{"compound": "HfSn₃Se₈", "system": "isolated sheet", "method": "DFT (r2SCAN)", "conduction band minimum below the vacuum level [eV]": 5.72}
{"compound": "(010) InGa₅As₆ surface", "space_group": "Cm, monoclinic", "system": "film thickness 12.2 Å", "method": "PBE0@PBE", "conduction band minimum below the vacuum level [eV]": 3.50}
{"compound": "BiSbSeTe2", "space_group": "R3m", "system": "sheet, 3 layers", "method": "PBE+D3(BJ)", "remark": "doubtful", "conduction band minimum below the vacuum level [eV]": 4.64}
{"compound": "InGa₃Te₂SeS", "system": "isolated sheet", "method": "DFT (PBE)", "remark": "doubtful", "conduction band minimum below the vacuum level [eV]": 4.21}
{"compound": "(112̄0) ordered Cd₀.₅Zn₀.₅Se surface", "space_group": "R3m, rhombohedral", "system": "film thickness 6.2 Å", "method": "DFT (PBEsol)", "conduction band minimum below the vacuum level [eV]": 4.01}
{"compound": "Bi₂OSe₂", "system": "neutral Se-site vacancy (V_Se) (4-fold site) in a sheet, simulation box of 20 atoms", "method": "DFT (PBE)", "remark": "doubtful", "conduction band minimum below the vacuum level [eV]": 4.45}
{"compound": "2H-tin(IV) sulfide", "space_group": "P3̄m1, trigonal", "system": "isolated sheet, 2-layer stack", "method": "r²SCAN+rVV10", "conduction band minimum below the vacuum level [eV]": 5.19, "lab value": "SnS2 (P-3m1): electron affinity = 4.16 eV (single crystal, 300 K, slight surface contamination, possible band bending, XPS and IPES)"}
{"compound": "(112̄0) K₄ZnP₂ surface", "space_group": "R3̄m, rhombohedral", "system": "film thickness 5.7 Å", "method": "HSE06@PBE", "conduction band minimum below the vacuum level [eV]": 1.43}
{"compound": "SnGeS2", "space_group": "P21/m", "system": "sheet, 2 layers", "method": "DFT (LDA)", "conduction band minimum below the vacuum level [eV]": 4.21}
{"compound": "HfSn₂S₄Se₂", "system": "neutral Sn-site vacancy (V_Sn) (next to 3 S and 3 Se) in a sheet, simulation box of 27 atoms", "method": "DFT (PBE)", "remark": "doubtful", "conduction band minimum below the vacuum level [eV]": 5.49}
{"compound": "SnSiO4", "space_group": "I-4", "system": "(100) surface, 7.9 Å film", "method": "DFT (LDA)", "conduction band minimum below the vacuum level [eV]": 5.99}
{"compound": "(112̄0) Al₂GaP₂As surface", "space_group": "P3m1, trigonal", "system": "film thickness 5.9 Å", "method": "HSE06@PBE", "conduction band minimum below the vacuum level [eV]": 4.79}
{"compound": "(100) KAgSb₂S₄ surface", "space_group": "C2, monoclinic", "system": "film thickness 17.1 Å", "method": "DFT (r2SCAN)", "conduction band minimum below the vacuum level [eV]": 3.64}
{"compound": "(112̄0) CuPt-type In₀.₅Ga₀.₅P surface", "system": "film thickness 6.0 Å", "method": "HSE06@PBE", "conduction band minimum below the vacuum level [eV]": 4.52}
{"compound": "wurtzite MgTe", "space_group": "P63mc", "system": "(10-10) surface, 4.0 Å film", "method": "DFT (PBE)", "conduction band minimum below the vacuum level [eV]": 2.97}
{"compound": "WSSe", "system": "neutral S-site vacancy (V_S) in a sheet, simulation box of 36 atoms", "method": "DFT (PBE)", "remark": "doubtful", "conduction band minimum below the vacuum level [eV]": 4.48}
{"compound": "(110) chalcopyrite magnesium silicon arsenide surface", "space_group": "I4̄2d, tetragonal", "system": "film thickness 6.3 Å", "method": "revPBE+D3(BJ)", "conduction band minimum below the vacuum level [eV]": 4.37}
{"compound": "SnS (tin(II) sulfide)", "space_group": "Pnma, orthorhombic", "system": "(010) facet, film thickness 8.0 Å", "method": "PBE0@PBE", "conduction band minimum below the vacuum level [eV]": 3.55, "lab value": "SnS (Pnma): electron affinity = 3.65 eV (single crystal, 300 K, XPS and IPES)"}
{"compound": "In4AlGaAs6", "space_group": "Cm", "system": "(010) surface, 12.6 Å film", "method": "DFT (PBE)", "conduction band minimum below the vacuum level [eV]": 3.93}
{"compound": "CdZnAsI", "space_group": "R3m", "system": "(11-20) surface, 6.6 Å film", "method": "DFT (PBEsol)", "conduction band minimum below the vacuum level [eV]": 3.75}
{"compound": "BiSb (bismuth antimonide)", "space_group": "R3m, rhombohedral", "system": "(112̄0) facet, film thickness 6.6 Å", "method": "TPSS", "conduction band minimum below the vacuum level [eV]": 4.27}
{"compound": "(010) Hg₂ZnTe₃ surface", "space_group": "Imm2, orthorhombic", "system": "film thickness 13.7 Å", "method": "DFT (PBE)", "conduction band minimum below the vacuum level [eV]": 4.46}
{"compound": "CsSrBr₃ (cesium strontium bromide)", "space_group": "Pnma, orthorhombic", "system": "(100) facet, film thickness 8.4 Å", "method": "DFT (PBEsol)", "conduction band minimum below the vacuum level [eV]": 2.36}
{"compound": "3R-WS2", "space_group": "R3m", "system": "sheet, 4 layers", "method": "PBE0@PBE", "remark": "doubtful", "conduction band minimum below the vacuum level [eV]": 3.30}